Relaxed structures from a DFT study of ZnEt2 adsorbed on bare β-Si3N4(10-10)

They can include metastable forms and reference structures, such as a clean host or a free molecule. Learned potentials proposed many of the starting structures, and made any amorphous part.

A slab (C4H22N48Si36Zn), relaxed in r2SCAN+rVV10 with the first 48 atoms held:
111
Lattice="11.5584 0 0 -1.5723 11.451 0 0 0 30" pbc="T T F"
H 10.957 0.417 5
H 8.768 2.325 5
H 6.58 4.234 5
H 4.391 6.143 5
H 2.203 8.051 5
H 0.014 9.96 5
H 4.838 0.961 6.159
H 2.649 2.869 6.159
H 0.461 4.778 6.159
H 9.831 6.686 6.159
H 7.642 8.595 6.159
H 5.454 10.504 6.159
Si 10.872 0.317 6.477
Si 8.683 2.225 6.477
Si 6.495 4.134 6.477
Si 4.306 6.042 6.477
Si 2.118 7.951 6.477
Si -0.071 9.859 6.477
N 5.232 0.477 6.955
N 9.247 0.663 6.975
N 3.044 2.386 6.955
N 7.058 2.571 6.975
N 0.855 4.294 6.955
N 4.87 4.48 6.975
N 10.225 6.203 6.955
N 2.681 6.388 6.975
N 8.037 8.111 6.955
N 0.493 8.297 6.975
N 5.848 10.02 6.955
N 9.863 10.205 6.975
N 0.355 1.511 7.179
N 9.725 3.42 7.179
N 7.536 5.328 7.179
N 5.348 7.237 7.179
N 3.159 9.145 7.179
N 0.971 11.054 7.179
Si 1.998 1.187 7.629
Si -0.191 3.095 7.629
Si 9.18 5.003 7.629
Si 6.991 6.912 7.629
Si 4.803 8.82 7.629
Si 2.614 10.729 7.629
Si 6.138 1.516 7.997
Si 3.95 3.425 7.997
Si 1.761 5.333 7.997
Si -0.427 7.242 7.997
Si 8.943 9.15 7.997
Si 6.754 11.059 7.997
N 7.254 0.59 8.923
N 5.086 2.527 8.932
N 2.898 4.425 8.92
N 0.691 6.336 8.919
N 10.073 8.248 8.931
N 7.865 10.136 8.926
N 2.123 1.329 9.36
N -0.05 3.223 9.35
N 9.278 5.069 9.388
N 7.12 7.008 9.365
N 2.685 10.816 9.377
N 4.742 8.727 9.464
Si 3.339 0.549 10.344
Si 1.128 2.384 10.325
Si 10.555 4.299 10.332
Si 8.385 6.264 10.349
Si 6.237 8.14 10.389
Si 3.951 10.123 10.394
Si 2.97 4.522 10.644
Si 0.801 6.43 10.646
Si 7.376 0.665 10.688
Si 5.139 2.548 10.691
Si 10.114 8.32 10.691
Si 7.949 10.262 10.692
Si 3.661 7.491 10.817
N 2.546 6.225 10.932
N 6.871 2.342 11.04
N 0.29 8.067 11.049
N 9.067 0.458 11.056
Si 7.972 3.553 11.138
N 4.656 4.227 11.073
N 9.663 9.984 11.081
Si 5.735 5.443 11.243
Si 1.362 9.301 11.156
N 9.576 3.201 11.346
N 7.355 5.097 11.311
N 5.196 6.997 11.329
N 2.964 8.94 11.331
N 0.769 10.836 11.317
N 0.17 1.306 11.368
N 4.147 1.482 11.396
N 1.951 3.428 11.357
N -0.112 5.26 11.362
N 9.222 7.165 11.397
N 7.01 9.128 11.384
N 4.816 11.036 11.386
Si -0.863 11.182 11.573
Si 10.067 1.598 11.806
Zn 0.811 4.139 12.79
H 9.985 1.508 13.284
H -0.627 9.602 13.732
C -1.123 10.562 13.844
H 2.221 0.3 13.89
C 1.14 0.261 13.975
H 9.358 10.524 13.965
H 0.633 1.202 14.157
H 10.451 5.812 14.351
C 0.291 4.159 14.658
H 11.091 3.383 14.817
C -0.296 5.528 15.027
H 0.46 6.315 14.957
H 1.126 3.905 15.317
H -0.688 5.55 16.049

A slab (C4H22N48Si36Zn), relaxed in r2SCAN+rVV10 with the first 48 atoms held:
111
Lattice="11.5584 0 0 -1.5723 11.451 0 0 0 30" pbc="T T F"
H 10.957 0.417 5
H 8.768 2.325 5
H 6.58 4.234 5
H 4.391 6.143 5
H 2.203 8.051 5
H 0.014 9.96 5
H 4.838 0.961 6.159
H 2.649 2.869 6.159
H 0.461 4.778 6.159
H 9.831 6.686 6.159
H 7.642 8.595 6.159
H 5.454 10.504 6.159
Si 10.872 0.317 6.477
Si 8.683 2.225 6.477
Si 6.495 4.134 6.477
Si 4.306 6.042 6.477
Si 2.118 7.951 6.477
Si -0.071 9.859 6.477
N 5.232 0.477 6.955
N 9.247 0.663 6.975
N 3.044 2.386 6.955
N 7.058 2.571 6.975
N 0.855 4.294 6.955
N 4.87 4.48 6.975
N 10.225 6.203 6.955
N 2.681 6.388 6.975
N 8.037 8.111 6.955
N 0.493 8.297 6.975
N 5.848 10.02 6.955
N 9.863 10.205 6.975
N 0.355 1.511 7.179
N 9.725 3.42 7.179
N 7.536 5.328 7.179
N 5.348 7.237 7.179
N 3.159 9.145 7.179
N 0.971 11.054 7.179
Si 1.998 1.187 7.629
Si -0.191 3.095 7.629
Si 9.18 5.003 7.629
Si 6.991 6.912 7.629
Si 4.803 8.82 7.629
Si 2.614 10.729 7.629
Si 6.138 1.516 7.997
Si 3.95 3.425 7.997
Si 1.761 5.333 7.997
Si -0.427 7.242 7.997
Si 8.943 9.15 7.997
Si 6.754 11.059 7.997
N 7.271 0.601 8.919
N 5.071 2.523 8.916
N 2.895 4.431 8.928
N 0.68 6.318 8.922
N 10.064 8.229 8.92
N 7.887 10.16 8.928
N 2.763 10.871 9.347
N 2.096 1.251 9.39
N -0.063 3.192 9.365
N 7.09 7.028 9.366
N 4.889 8.918 9.386
N 9.113 4.907 9.472
Si 3.374 0.481 10.341
Si 1.203 2.447 10.349
Si 6.18 8.186 10.349
Si 3.938 10.06 10.338
Si 10.619 4.324 10.394
Si 8.33 6.318 10.395
Si 7.362 0.721 10.641
Si 5.181 2.616 10.643
Si 2.934 4.495 10.687
Si 0.757 6.453 10.688
Si 10.193 8.308 10.686
Si 7.957 10.196 10.687
Si 8.047 3.69 10.812
N 6.932 2.422 10.919
N 2.488 6.174 11.032
N 9.685 9.985 11.032
N 9.046 0.423 11.062
N 4.663 4.246 11.059
N 0.325 8.098 11.052
Si -0.769 11.192 11.141
Si 3.541 7.418 11.181
N 0.181 1.284 11.317
Si 10.122 1.637 11.253
N 9.577 3.188 11.336
N 7.343 5.136 11.34
Si 5.73 5.465 11.259
N 5.161 7.021 11.324
N 4.271 1.445 11.357
N 2.034 3.354 11.395
N -0.163 5.313 11.387
N 9.203 7.227 11.383
N 2.976 8.96 11.355
N 6.964 9.135 11.395
N 0.83 10.832 11.352
N 4.772 11.086 11.364
Si 1.313 9.227 11.859
Zn 5.315 0.468 12.825
C 1.222 9.082 13.701
H 1.092 6.899 13.775
H 2.735 7.532 13.988
H 0.181 9.26 13.998
H 4.146 2.859 14.135
C 1.677 7.711 14.214
H 1.813 9.883 14.159
H 5.888 3.029 14.342
C 5.15 0.996 14.68
C 4.998 2.523 14.732
H 4.27 0.524 15.127
H 6.008 0.669 15.273
H 1.579 7.641 15.298
H 4.851 2.89 15.754

A slab (C4H22N48Si36Zn), relaxed in r2SCAN+rVV10 with the first 48 atoms held:
111
Lattice="11.5584 0 0 -1.5723 11.451 0 0 0 30" pbc="T T F"
H 10.957 0.417 5
H 8.768 2.325 5
H 6.58 4.234 5
H 4.391 6.143 5
H 2.203 8.051 5
H 0.014 9.96 5
H 4.838 0.961 6.159
H 2.649 2.869 6.159
H 0.461 4.778 6.159
H 9.831 6.686 6.159
H 7.642 8.595 6.159
H 5.454 10.504 6.159
Si 10.872 0.317 6.477
Si 8.683 2.225 6.477
Si 6.495 4.134 6.477
Si 4.306 6.042 6.477
Si 2.118 7.951 6.477
Si -0.071 9.859 6.477
N 5.232 0.477 6.955
N 9.247 0.663 6.975
N 3.044 2.386 6.955
N 7.058 2.571 6.975
N 0.855 4.294 6.955
N 4.87 4.48 6.975
N 10.225 6.203 6.955
N 2.681 6.388 6.975
N 8.037 8.111 6.955
N 0.493 8.297 6.975
N 5.848 10.02 6.955
N 9.863 10.205 6.975
N 0.355 1.511 7.179
N 9.725 3.42 7.179
N 7.536 5.328 7.179
N 5.348 7.237 7.179
N 3.159 9.145 7.179
N 0.971 11.054 7.179
Si 1.998 1.187 7.629
Si -0.191 3.095 7.629
Si 9.18 5.003 7.629
Si 6.991 6.912 7.629
Si 4.803 8.82 7.629
Si 2.614 10.729 7.629
Si 6.138 1.516 7.997
Si 3.95 3.425 7.997
Si 1.761 5.333 7.997
Si -0.427 7.242 7.997
Si 8.943 9.15 7.997
Si 6.754 11.059 7.997
N 7.271 0.61 8.918
N 5.061 2.511 8.909
N 2.887 4.418 8.919
N 0.687 6.325 8.921
N 10.073 8.233 8.909
N 7.889 10.165 8.914
N -0.053 3.227 9.358
N 7.109 7.05 9.37
N 4.952 8.966 9.35
N 2.761 10.841 9.373
N 1.964 1.112 9.466
N 9.125 4.936 9.469
Si 6.14 8.161 10.335
Si 3.991 10.03 10.333
Si 3.458 0.528 10.403
Si 1.177 2.502 10.387
Si 10.615 4.349 10.388
Si 8.344 6.342 10.406
Si 7.354 0.747 10.641
Si 8.013 10.243 10.64
Si 5.188 2.636 10.658
Si 2.968 4.552 10.683
Si 0.824 6.416 10.688
Si 10.183 8.36 10.658
Si 8.05 3.711 10.817
Si -0.691 11.327 10.822
N 6.947 2.445 10.893
N 9.755 10.073 10.896
N 4.698 4.287 11.026
N 2.517 6.196 11.049
N 0.331 8.095 11.032
N 9.052 0.437 11.08
Si 1.419 9.297 11.248
N 0.182 1.328 11.337
Si 10.126 1.655 11.315
N 9.583 3.208 11.336
N 7.366 5.164 11.346
Si 5.747 5.517 11.272
N 0.847 10.85 11.34
N 4.301 1.491 11.38
N 2.07 3.389 11.38
N -0.189 5.353 11.384
N 5.174 7.064 11.359
N 9.189 7.306 11.381
N 3.028 8.938 11.365
N 6.986 9.169 11.353
N 4.865 11.02 11.36
Si 3.512 7.326 11.853
Zn 5.864 10.104 12.799
C 3.416 7.175 13.696
H 3.372 4.987 13.768
H 4.99 5.686 13.981
H 2.367 7.308 13.991
H 8.406 9.323 14.111
C 3.925 5.822 14.206
H 3.975 7.997 14.158
H 8.292 11.064 14.358
C 6.401 9.999 14.657
C 7.931 10.096 14.722
H 6.077 9.043 15.08
H 3.833 5.745 15.29
H 5.934 10.778 15.265
H 8.312 9.987 15.743

A slab (C4H22N48Si36Zn), relaxed in r2SCAN+rVV10 with the first 48 atoms held:
111
Lattice="11.5584 0 0 -1.5723 11.451 0 0 0 30" pbc="T T F"
H 10.957 0.417 5
H 8.768 2.325 5
H 6.58 4.234 5
H 4.391 6.143 5
H 2.203 8.051 5
H 0.014 9.96 5
H 4.838 0.961 6.159
H 2.649 2.869 6.159
H 0.461 4.778 6.159
H 9.831 6.686 6.159
H 7.642 8.595 6.159
H 5.454 10.504 6.159
Si 10.872 0.317 6.477
Si 8.683 2.225 6.477
Si 6.495 4.134 6.477
Si 4.306 6.042 6.477
Si 2.118 7.951 6.477
Si -0.071 9.859 6.477
N 5.232 0.477 6.955
N 9.247 0.663 6.975
N 3.044 2.386 6.955
N 7.058 2.571 6.975
N 0.855 4.294 6.955
N 4.87 4.48 6.975
N 10.225 6.203 6.955
N 2.681 6.388 6.975
N 8.037 8.111 6.955
N 0.493 8.297 6.975
N 5.848 10.02 6.955
N 9.863 10.205 6.975
N 0.355 1.511 7.179
N 9.725 3.42 7.179
N 7.536 5.328 7.179
N 5.348 7.237 7.179
N 3.159 9.145 7.179
N 0.971 11.054 7.179
Si 1.998 1.187 7.629
Si -0.191 3.095 7.629
Si 9.18 5.003 7.629
Si 6.991 6.912 7.629
Si 4.803 8.82 7.629
Si 2.614 10.729 7.629
Si 6.138 1.516 7.997
Si 3.95 3.425 7.997
Si 1.761 5.333 7.997
Si -0.427 7.242 7.997
Si 8.943 9.15 7.997
Si 6.754 11.059 7.997
N 7.272 0.614 8.928
N 5.057 2.501 8.922
N 2.882 4.412 8.92
N 0.705 6.343 8.929
N 10.075 8.235 8.919
N 7.876 10.157 8.916
N 7.14 7.053 9.347
N -0.092 3.211 9.366
N 9.266 5.101 9.387
N 4.9 8.884 9.39
N 2.742 10.826 9.365
N 1.931 1.091 9.472
Si 10.556 4.369 10.349
Si 8.315 6.243 10.339
Si 6.178 8.115 10.341
Si 4.007 10.081 10.349
Si 3.437 0.508 10.394
Si 1.148 2.501 10.395
Si 10.167 8.355 10.641
Si 7.986 10.25 10.642
Si 7.311 0.678 10.688
Si 5.134 2.636 10.688
Si 3.011 4.491 10.686
Si 0.776 6.379 10.688
Si -0.707 11.325 10.812
N 9.736 10.057 10.919
N 6.865 2.357 11.032
N 2.504 6.168 11.031
N 9.04 0.429 11.059
N 4.702 4.281 11.051
Si 3.608 7.375 11.141
N 0.291 8.057 11.062
Si 7.918 3.601 11.182
N 0.161 1.32 11.34
Si 10.107 1.648 11.259
N 9.538 3.204 11.324
N 2.985 8.918 11.317
Si 1.368 9.271 11.253
N 0.823 10.822 11.336
N 4.214 1.496 11.387
N 2.022 3.41 11.383
N 7.353 5.143 11.355
N -0.218 5.318 11.395
N 5.207 7.015 11.353
N 9.148 7.27 11.365
N 7.075 9.08 11.356
N 4.839 10.988 11.395
Si 5.69 5.41 11.859
Zn 8.117 8.099 12.825
C 5.594 5.26 13.701
H 5.453 3.077 13.768
H 7.098 3.701 13.985
H 4.553 5.442 13.995
H 6.841 10.449 14.102
C 6.041 3.885 14.21
H 6.188 6.057 14.162
H 8.571 10.695 14.33
C 7.917 8.635 14.675
C 7.698 10.154 14.713
H 7.055 8.128 15.119
H 5.941 3.812 15.293
H 8.784 8.35 15.277
H 7.523 10.521 15.73

A slab (C4H22N48Si36Zn), relaxed in r2SCAN+rVV10 with the first 48 atoms held:
111
Lattice="11.5584 0 0 -1.5723 11.451 0 0 0 30" pbc="T T F"
H 10.957 0.417 5
H 8.768 2.325 5
H 6.58 4.234 5
H 4.391 6.143 5
H 2.203 8.051 5
H 0.014 9.96 5
H 4.838 0.961 6.159
H 2.649 2.869 6.159
H 0.461 4.778 6.159
H 9.831 6.686 6.159
H 7.642 8.595 6.159
H 5.454 10.504 6.159
Si 10.872 0.317 6.477
Si 8.683 2.225 6.477
Si 6.495 4.134 6.477
Si 4.306 6.042 6.477
Si 2.118 7.951 6.477
Si -0.071 9.859 6.477
N 5.232 0.477 6.955
N 9.247 0.663 6.975
N 3.044 2.386 6.955
N 7.058 2.571 6.975
N 0.855 4.294 6.955
N 4.87 4.48 6.975
N 10.225 6.203 6.955
N 2.681 6.388 6.975
N 8.037 8.111 6.955
N 0.493 8.297 6.975
N 5.848 10.02 6.955
N 9.863 10.205 6.975
N 0.355 1.511 7.179
N 9.725 3.42 7.179
N 7.536 5.328 7.179
N 5.348 7.237 7.179
N 3.159 9.145 7.179
N 0.971 11.054 7.179
Si 1.998 1.187 7.629
Si -0.191 3.095 7.629
Si 9.18 5.003 7.629
Si 6.991 6.912 7.629
Si 4.803 8.82 7.629
Si 2.614 10.729 7.629
Si 6.138 1.516 7.997
Si 3.95 3.425 7.997
Si 1.761 5.333 7.997
Si -0.427 7.242 7.997
Si 8.943 9.15 7.997
Si 6.754 11.059 7.997
N 7.251 0.599 8.921
N 5.081 2.508 8.908
N 2.896 4.439 8.914
N 0.706 6.336 8.918
N 10.054 8.236 8.909
N 7.879 10.142 8.917
N 2.116 1.325 9.371
N -0.04 3.24 9.351
N 9.327 5.115 9.373
N 4.94 8.953 9.358
N 6.957 6.837 9.466
N 2.56 10.664 9.47
Si 1.147 2.436 10.337
Si 10.558 4.306 10.334
Si 3.352 0.618 10.407
Si 8.453 6.254 10.403
Si 6.171 8.23 10.388
Si 4.051 10.077 10.388
Si 3.02 4.52 10.64
Si 0.791 6.473 10.641
Si 7.391 0.692 10.686
Si 5.191 2.636 10.658
Si 10.183 8.363 10.658
Si 7.963 10.279 10.681
Si 5.877 5.604 10.818
Si 1.486 9.439 10.818
N 4.763 4.349 10.895
N 0.383 8.172 10.893
N 9.085 0.473 11.041
N 6.899 2.372 11.031
N 9.693 10.015 11.024
N 2.49 6.165 11.078
Si 7.986 3.573 11.249
N 7.413 5.126 11.34
N 5.177 7.056 11.337
Si 3.564 7.384 11.308
N 3.018 8.937 11.336
N 0.802 10.891 11.349
Si -0.818 11.245 11.277
N 0.182 1.341 11.367
N 4.197 1.583 11.381
N 9.596 3.214 11.368
N 1.994 3.446 11.355
N -0.124 5.295 11.361
N 9.296 7.218 11.38
N 7.065 9.117 11.38
N 4.806 11.08 11.384
Si 10.075 1.6 11.856
Zn 0.833 4.325 12.8
C 9.953 1.428 13.694
H 8.231 10.695 13.746
H 8.906 1.598 13.976
H 9.881 11.309 13.958
C 10.397 0.047 14.189
H 10.537 2.22 14.175
H 2.803 2.671 14.385
H 1.286 1.838 14.627
C 1.104 4.016 14.692
C 1.865 2.71 14.944
H 1.678 4.863 15.087
H 0.158 4.033 15.24
H 8.736 11.418 15.273
H 2.102 2.568 16.004

A slab (C4H22N48Si36Zn), relaxed in r2SCAN+rVV10 with the first 48 atoms held:
111
Lattice="11.5584 0 0 -1.5723 11.451 0 0 0 30" pbc="T T F"
H 10.957 0.417 5
H 8.768 2.325 5
H 6.58 4.234 5
H 4.391 6.143 5
H 2.203 8.051 5
H 0.014 9.96 5
H 4.838 0.961 6.159
H 2.649 2.869 6.159
H 0.461 4.778 6.159
H 9.831 6.686 6.159
H 7.642 8.595 6.159
H 5.454 10.504 6.159
Si 10.872 0.317 6.477
Si 8.683 2.225 6.477
Si 6.495 4.134 6.477
Si 4.306 6.042 6.477
Si 2.118 7.951 6.477
Si -0.071 9.859 6.477
N 5.232 0.477 6.955
N 9.247 0.663 6.975
N 3.044 2.386 6.955
N 7.058 2.571 6.975
N 0.855 4.294 6.955
N 4.87 4.48 6.975
N 10.225 6.203 6.955
N 2.681 6.388 6.975
N 8.037 8.111 6.955
N 0.493 8.297 6.975
N 5.848 10.02 6.955
N 9.863 10.205 6.975
N 0.355 1.511 7.179
N 9.725 3.42 7.179
N 7.536 5.328 7.179
N 5.348 7.237 7.179
N 3.159 9.145 7.179
N 0.971 11.054 7.179
Si 1.998 1.187 7.629
Si -0.191 3.095 7.629
Si 9.18 5.003 7.629
Si 6.991 6.912 7.629
Si 4.803 8.82 7.629
Si 2.614 10.729 7.629
Si 6.138 1.516 7.997
Si 3.95 3.425 7.997
Si 1.761 5.333 7.997
Si -0.427 7.242 7.997
Si 8.943 9.15 7.997
Si 6.754 11.059 7.997
N 7.24 0.577 8.887
N 5.066 2.519 8.904
N 2.91 4.436 8.901
N 0.701 6.349 8.904
N 10.082 8.241 8.903
N 7.844 10.109 8.893
N -0.016 3.269 9.351
N 7.163 7.087 9.367
N 2.787 10.901 9.364
N 1.968 1.136 9.482
N 9.155 4.945 9.485
N 4.806 8.8 9.472
Si 3.466 0.574 10.405
Si 1.162 2.534 10.419
Si 10.651 4.337 10.422
Si 8.394 6.354 10.407
Si 6.29 8.217 10.393
Si 4.02 10.192 10.388
Si 7.448 0.8 10.594
Si 5.233 2.654 10.647
Si 3.011 4.573 10.647
Si 10.196 8.409 10.648
Si 8.053 10.349 10.601
Si 0.839 6.465 10.651
N 9.155 0.556 10.822
N 6.994 2.489 10.84
Si 8.122 3.734 10.839
N 9.79 10.128 10.847
Si -0.671 11.402 10.839
N 2.606 6.298 10.88
Si 3.712 7.553 10.857
N 4.733 4.317 11.014
N 0.354 8.135 11.019
Si 5.798 5.519 11.311
Si 1.412 9.341 11.323
N 0.206 1.38 11.389
N 4.322 1.53 11.381
N 9.631 3.237 11.395
N 2.082 3.463 11.366
N 7.412 5.19 11.366
N -0.119 5.38 11.371
N 5.267 7.089 11.359
N 9.219 7.341 11.378
N 3.041 9.028 11.356
N 7.06 9.28 11.382
N 0.869 10.896 11.363
N 4.958 11.114 11.364
Si 10.114 1.637 11.664
Zn 6.131 10.326 12.996
H 9.672 1.038 13.169
H 7.229 1.929 13.651
H 4.648 8.399 13.742
H 3.201 10.574 13.72
C 8.796 0.418 13.836
C 4.931 9.334 14.241
C 7.911 1.515 14.398
H 9.505 0.098 14.613
C 3.684 10.14 14.602
H 8.445 2.331 14.891
H 5.465 9.035 15.148
H 2.932 9.545 15.138
H 7.279 1.044 15.159
H 3.925 10.986 15.252

A slab (C4H22N48Si36Zn), relaxed in r2SCAN+rVV10 with the first 48 atoms held:
111
Lattice="11.5584 0 0 -1.5723 11.451 0 0 0 30" pbc="T T F"
H 10.957 0.417 5
H 8.768 2.325 5
H 6.58 4.234 5
H 4.391 6.143 5
H 2.203 8.051 5
H 0.014 9.96 5
H 4.838 0.961 6.159
H 2.649 2.869 6.159
H 0.461 4.778 6.159
H 9.831 6.686 6.159
H 7.642 8.595 6.159
H 5.454 10.504 6.159
Si 10.872 0.317 6.477
Si 8.683 2.225 6.477
Si 6.495 4.134 6.477
Si 4.306 6.042 6.477
Si 2.118 7.951 6.477
Si -0.071 9.859 6.477
N 5.232 0.477 6.955
N 9.247 0.663 6.975
N 3.044 2.386 6.955
N 7.058 2.571 6.975
N 0.855 4.294 6.955
N 4.87 4.48 6.975
N 10.225 6.203 6.955
N 2.681 6.388 6.975
N 8.037 8.111 6.955
N 0.493 8.297 6.975
N 5.848 10.02 6.955
N 9.863 10.205 6.975
N 0.355 1.511 7.179
N 9.725 3.42 7.179
N 7.536 5.328 7.179
N 5.348 7.237 7.179
N 3.159 9.145 7.179
N 0.971 11.054 7.179
Si 1.998 1.187 7.629
Si -0.191 3.095 7.629
Si 9.18 5.003 7.629
Si 6.991 6.912 7.629
Si 4.803 8.82 7.629
Si 2.614 10.729 7.629
Si 6.138 1.516 7.997
Si 3.95 3.425 7.997
Si 1.761 5.333 7.997
Si -0.427 7.242 7.997
Si 8.943 9.15 7.997
Si 6.754 11.059 7.997
N 7.273 0.605 8.922
N 5.086 2.538 8.911
N 2.893 4.427 8.929
N 0.681 6.324 8.929
N 10.066 8.228 8.926
N 7.867 10.138 8.943
N 2.785 10.9 9.335
N 2.062 1.215 9.399
N -0.066 3.195 9.359
N 7.115 7.049 9.363
N 4.899 8.905 9.371
N 9.114 4.914 9.469
Si 1.189 2.435 10.347
Si 6.168 8.162 10.316
Si 3.922 10.06 10.309
Si 3.39 0.482 10.378
Si 10.614 4.318 10.388
Si 8.336 6.313 10.396
Si 7.338 0.724 10.648
Si 5.16 2.582 10.66
Si 2.923 4.472 10.692
Si 0.745 6.453 10.706
Si 10.198 8.315 10.699
Si 7.971 10.212 10.684
Si 8.035 3.677 10.807
N 6.926 2.417 10.919
N 2.475 6.147 11.04
N 9.677 9.992 11.015
N 9.027 0.411 11.098
N 4.65 4.233 11.07
Si 3.529 7.395 11.076
N 0.319 8.097 11.098
Si -0.751 11.196 11.06
N 2.958 8.924 11.242
N 0.165 1.273 11.306
Si 10.114 1.628 11.272
N 9.569 3.179 11.326
N 7.337 5.134 11.327
Si 5.718 5.444 11.263
N 5.159 7.014 11.295
N 0.824 10.801 11.322
N 4.267 1.436 11.364
N 1.994 3.356 11.398
N -0.21 5.33 11.388
N 9.147 7.278 11.387
N 6.916 9.157 11.408
N 4.839 10.996 11.352
Si 1.339 9.226 11.954
Zn 5.674 9.996 12.846
H 3.298 9.566 13.314
H 5.025 0.591 13.533
H 8.521 9.112 13.543
H 8.471 10.863 13.81
C 3.909 10.016 14.103
C 8.205 9.891 14.237
C 3.623 11.445 14.431
C 6.725 9.789 14.557
H 6.463 8.803 14.941
H 4.29 0.059 15.047
H 5.995 0.436 15.031
H 4.075 9.357 14.952
H 8.798 9.783 15.155
H 6.383 10.543 15.267

A slab (C4H22N48Si36Zn), relaxed in r2SCAN+rVV10 with the first 48 atoms held:
111
Lattice="11.5584 0 0 -1.5723 11.451 0 0 0 30" pbc="T T F"
H 10.957 0.417 5
H 8.768 2.325 5
H 6.58 4.234 5
H 4.391 6.143 5
H 2.203 8.051 5
H 0.014 9.96 5
H 4.838 0.961 6.159
H 2.649 2.869 6.159
H 0.461 4.778 6.159
H 9.831 6.686 6.159
H 7.642 8.595 6.159
H 5.454 10.504 6.159
Si 10.872 0.317 6.477
Si 8.683 2.225 6.477
Si 6.495 4.134 6.477
Si 4.306 6.042 6.477
Si 2.118 7.951 6.477
Si -0.071 9.859 6.477
N 5.232 0.477 6.955
N 9.247 0.663 6.975
N 3.044 2.386 6.955
N 7.058 2.571 6.975
N 0.855 4.294 6.955
N 4.87 4.48 6.975
N 10.225 6.203 6.955
N 2.681 6.388 6.975
N 8.037 8.111 6.955
N 0.493 8.297 6.975
N 5.848 10.02 6.955
N 9.863 10.205 6.975
N 0.355 1.511 7.179
N 9.725 3.42 7.179
N 7.536 5.328 7.179
N 5.348 7.237 7.179
N 3.159 9.145 7.179
N 0.971 11.054 7.179
Si 1.998 1.187 7.629
Si -0.191 3.095 7.629
Si 9.18 5.003 7.629
Si 6.991 6.912 7.629
Si 4.803 8.82 7.629
Si 2.614 10.729 7.629
Si 6.138 1.516 7.997
Si 3.95 3.425 7.997
Si 1.761 5.333 7.997
Si -0.427 7.242 7.997
Si 8.943 9.15 7.997
Si 6.754 11.059 7.997
N 7.266 0.613 8.92
N 5.094 2.528 8.916
N 2.875 4.425 8.913
N 0.698 6.326 8.922
N 10.055 8.233 8.921
N 7.882 10.138 8.907
N 2.167 1.324 9.354
N 9.317 5.136 9.358
N 4.919 8.957 9.374
N 2.752 10.864 9.355
N -0.235 3.006 9.469
N 6.943 6.851 9.466
Si 3.339 0.478 10.332
Si 3.949 10.071 10.327
Si 1.27 2.403 10.402
Si 10.542 4.404 10.388
Si 8.429 6.261 10.386
Si 6.164 8.25 10.406
Si 7.402 0.704 10.643
Si 5.152 2.637 10.643
Si 2.991 4.532 10.663
Si 0.771 6.452 10.687
Si 10.188 8.344 10.685
Si 8.008 10.27 10.652
Si 10.268 1.784 10.786
Si 5.856 5.607 10.821
N 9.142 0.531 10.896
N 4.75 4.343 10.906
N 2.504 6.19 11.039
N 9.705 10.014 11.04
N 6.857 2.338 11.088
N 0.324 8.1 11.051
Si 3.562 7.42 11.246
N 0.227 1.298 11.332
N 4.238 1.458 11.349
N 9.546 3.226 11.325
Si 7.935 3.559 11.296
N 7.393 5.114 11.331
N 5.179 7.068 11.342
N 2.095 3.389 11.382
N -0.129 5.293 11.384
N 9.183 7.267 11.382
N 2.992 8.969 11.363
N 7 9.225 11.379
N 0.82 10.845 11.386
N 4.802 11.071 11.362
Si -0.816 11.182 11.595
Si 1.328 9.239 11.807
Zn 5.235 0.408 12.775
H 1.252 9.126 13.286
H 9.032 11.032 13.674
C 10.056 10.7 13.81
H 10.201 9.626 13.884
C 1.083 0.121 13.992
H 0.926 1.193 13.958
H 0.521 11.231 14.185
H 3.349 2.096 14.36
C 4.845 0.521 14.673
H 4.896 2.688 14.907
H 2.615 11.137 14.947
C 4.188 1.862 15.021
H 5.749 0.369 15.268
H 3.825 1.898 16.054
